C6H2B2Cl2Se4 (P-1)
functional: RS-DDH
calculated band gap: 4.95 eV

strontium bromide (SrBr2) (P6_3/mmc)
functional: HSE06 hybrid DFT
calculated band gap: 3.96 eV

Na3TaSeTe3 (R3m)
functional: HSE06 hybrid DFT
calculated band gap: 1.43 eV

Ga4Al2PSb5 (P3m1), uniaxial strain ε = +1.5% along [1-100]
functional: HSE06 hybrid DFT
calculated band gap: 0.34 eV

LiVPtZn (F-43m), using the LiNbPtZn cell parameters
functional: HSE06 hybrid DFT
remark: doubtful: a missing or small moment may come from starting with too little spin, or none
calculated band gap: 0.75 eV

Ti2NbCu6Al3 (P4/mmm), (001) plane strained biaxially by -1.5%, remaining dimensions unchanged
functional: HSE06 hybrid DFT
calculated band gap: 0.00 eV

Fe3Ge (Fm-3m), uniaxial strain ε = +1% along [111]
functional: GGA-PBEsol
calculated band gap: 0.00 eV

C14H12N2O4 (P-1)
functional: HSE06+D3(BJ)
calculated band gap: 4.05 eV